Simulation summary

- dissociative (e,2e) ionization of gas-phase Os(OH) to OH⁺ and neutral Os: B2GP-PLYP-D3(BJ)//ωB97X-D3(BJ) (remark: not checked against measurements; includes a large, rough spin-orbit shift) thermochemical threshold E_th(0 K) 16.56 eV
- electron-impact dissociative attachment of CH₂FCH₂ gas forming C₂H₄ and F⁻, parent molecule: 2-fluoroethyl radical: r2SCAN-D4//ωB97X-D3(BJ) (remark: not checked against measurements) thermochemical threshold E_th(0 K) -1.03 eV
- gas-phase electron-impact dissociative ionization Co(NO) + e⁻ → Co⁺ + NO + 2e⁻: ωB97M-V//ωB97X-D3(BJ) (remark: not checked against measurements; a ground state's spin is unsure; spin-contaminated; lacks the spin-orbit correction) thermochemical threshold E_th(0 K) 8.56 eV
- reaction Si(SiH₃)F₃(g) + e⁻ → SiF₃(g) + SiH₃⁻(g): PBE0-D3(BJ)//ωB97X-D3(BJ) (remark: not checked against measurements) thermochemical threshold E_th(0 K) 2.11 eV
- electron-induced loss of a singly charged oxygen cation from gas-phase SbO₂Cl leaving neutral SbOCl and 2 free electrons: CCSD(T)//ωB97X-D3(BJ) (remark: not checked against measurements) thermochemical threshold E_th(0 K) 15.79 eV
- electron-impact dissociative attachment of MnF₂ gas forming MnF and F⁻: CCSD(T)//ωB97X-D3(BJ) (remark: not checked against measurements) thermochemical threshold E_th(0 K) 2.25 eV
- gas-phase dissociative ionization e⁻ + WOCl4(OMe2) → WCl4(OMe2)⁺ + O + 2 e⁻: B2GP-PLYP-D3(BJ)//ωB97X-D3(BJ) (remark: not checked against measurements) thermochemical threshold E_th(0 K) 13.59 eV
- gas-phase ion-pair formation e⁻ + ZnEtCl → ZnCl⁻ + C2H5⁺ + e⁻: r2SCAN-D4//ωB97X-D3(BJ) (remark: not checked against measurements) thermochemical threshold E_th(0 K) 8.97 eV
- Rh(O₂CH)⁻ + O₂CH channel of dissociative attachment to Rh(O₂CH)₂ in the gas phase: PBE0-D3(BJ)//ωB97X-D3(BJ) (remark: not checked against measurements; a ground state's spin is unsure) thermochemical threshold E_th(0 K) 2.75 eV
- gas-phase dissociative electron attachment e⁻ + tBu → CMe2 + CH3⁻, parent molecule: tert-butyl radical: ωB97M-V//ωB97X-D3(BJ) (remark: not checked against measurements; a ground state's spin is unsure) thermochemical threshold E_th(0 K) 3.89 eV
- dissociative electron attachment to gas-phase WOBr₂ yielding WBr₂⁻ + O: PBE0-D3(BJ)//ωB97X-D3(BJ) (remark: not checked against measurements; a ground state's spin is unsure) thermochemical threshold E_th(0 K) 5.43 eV
- the gas-phase dissociative ionization e⁻ + SnBrI → SnI⁺ + Br + 2 e⁻: r2SCAN-D4//ωB97X-D3(BJ) (remark: not checked against measurements) thermochemical threshold E_th(0 K) 10.41 eV
- gas-phase dissociative ionization e⁻ + In(C5Me5) → In⁺ + C5Me5 + 2 e⁻: ωB97M-V//ωB97X-D3(BJ) (remark: not checked against measurements) thermochemical threshold E_th(0 K) 8.59 eV
- gas-phase dissociative ionization e⁻ + ScCl2(OMe) → ScCl(OMe)⁺ + Cl + 2 e⁻: CCSD(T)//ωB97X-D3(BJ) (remark: not checked against measurements) thermochemical threshold E_th(0 K) 11.68 eV
- gas-phase dissociative electron attachment e⁻ + MoCpH(CO) → MoCpH⁻ + CO: r2SCAN-D4//ωB97X-D3(BJ) (remark: not checked against measurements) thermochemical threshold E_th(0 K) 1.08 eV
- dissociative electron attachment to gas-phase CClI yielding CI⁻ + Cl: ωB97M-V//ωB97X-D3(BJ) (remark: not checked against measurements) thermochemical threshold E_th(0 K) 1.70 eV
- gas-phase dissociative ionization e⁻ + AsH2(NMe2) → AsH2 + NMe2⁺ + 2 e⁻: B2GP-PLYP-D3(BJ)//ωB97X-D3(BJ) (remark: not checked against measurements; a ground state's spin is unsure; the ion is taken intact, though it has a lower isomer) thermochemical threshold E_th(0 K) 11.09 eV
- gas-phase dissociative ionization e⁻ + Ge(iPr)Cl3 → GeCl3 + iPr⁺ + 2 e⁻: PBE0-D3(BJ)//ωB97X-D3(BJ) (remark: not checked against measurements) thermochemical threshold E_th(0 K) 10.38 eV
- electron-attachment-induced fragmentation of gaseous Zr(OH) into OH⁻ and a neutral zirconium atom: B2GP-PLYP-D3(BJ)//ωB97X-D3(BJ) (remark: not checked against measurements; spin-contaminated; an atom's spin-orbit lowering may be too small) thermochemical threshold E_th(0 K) 3.43 eV
- reaction CrS₂(g) + e⁻ → CrS⁺(g) + S(g) + 2e⁻: B2GP-PLYP-D3(BJ)//ωB97X-D3(BJ) (remark: not checked against measurements; an electronic state is unsure) thermochemical threshold E_th(0 K) 10.31 eV
- electron-impact dissociative attachment of ZrHF₃ gas forming ZrHF₂ and F⁻: ωB97M-V//ωB97X-D3(BJ) (remark: not checked against measurements) thermochemical threshold E_th(0 K) 3.49 eV
- polar dissociation of an isolated B₂(OH)₄ molecule to HOBB(OH)₂⁺ and OH⁻ by electron impact, parent molecule: tetrahydroxydiboron: ωB97M-V//ωB97X-D3(BJ) (remark: not checked against measurements; a structure keeps a stray imaginary mode) thermochemical threshold E_th(0 K) 10.65 eV
- reaction TiF₄(g) + e⁻ → TiF₃⁺(g) + F(g) + 2e⁻: ωB97M-V//ωB97X-D3(BJ) (remark: not checked against measurements) thermochemical threshold E_th(0 K) 15.04 eV
- the gas-phase dissociative electron attachment e⁻ + SiF2Cl2 → SiFCl2 + F⁻: CCSD(T)//ωB97X-D3(BJ) (remark: not checked against measurements) thermochemical threshold E_th(0 K) 3.49 eV